Crystal	Space group	Case	Functional	Remark	Result
hexagonal NbLiO2	P63/mmc, hexagonal	+3% uniaxial deformation along [11-20]	LDA	-	total energy per atom referenced to zero strain 10.10 meV atom⁻¹; uniaxial stress (+ tensile, − compressive) 11.92 GPa
YNbN2	P63/mmc	+1.5% biaxial strain in the (0001) plane	optB86b-vdW	-	total energy per atom referenced to zero strain 8.227 meV atom⁻¹; avg. in-plane stress (+ = tension) 7.298 GPa
2H-MoTe2	P63/mmc	-1% uniaxial strain along [11-20]	rev-vdW-DF2	-	total energy per atom referenced to zero strain 0.971 meV atom⁻¹; uniaxial stress (+ tensile, − compressive) -1.184 GPa
orthorhombic CdPb3SSe3	Imm2, orthorhombic	-0.5% equibiaxial strain in (001)	r2SCAN+rVV10	-	total energy per atom referenced to zero strain 0.602 meV atom⁻¹; avg. in-plane stress (+ = tension) -0.725 GPa
NaRhS2	P-3m1	-1% uniaxial strain along [11-20]	GGA-PBEsol	-	total energy per atom referenced to zero strain 0.683 meV atom⁻¹; uniaxial stress (+ tensile, − compressive) -1.239 GPa
monoclinic ordered In1.5Al0.5S3	Cm, monoclinic	shear strain of +2.4% between the [100] and [010] directions	r2SCAN+D3(BJ)	doubtful: the cells may differ in a second way, such as a distortion that only some of them made, so their differences needn't come from the stated change	total energy per atom referenced to zero strain 0.183 meV atom⁻¹; shear stress component 0.553 GPa
monoclinic MoInO4F	C2/m, monoclinic	-3% uniaxial deformation along [001]	GGA-PBEsol	-	total energy per atom referenced to zero strain 0.545 meV atom⁻¹; uniaxial stress (+ tensile, − compressive) -0.297 GPa
rhombohedral GaInPAs	R3m, rhombohedral	-4.5% (0001) biaxial strain, out-of-plane dimension fixed	MS-B86bl	-	total energy per atom referenced to zero strain 50.79 meV atom⁻¹; avg. in-plane stress (+ = tension) -8.242 GPa